Simulation summary

With r2SCAN+rVV10, we obtain for Ti2WSe6 (C2/m) an average of the 6 shortest interatomic distances from the W site of 2.550 Å.
Calculations on WHfO5 (Pm) with PBE yield an average of the 6 shortest interatomic distances from the W site of 1.937 Å.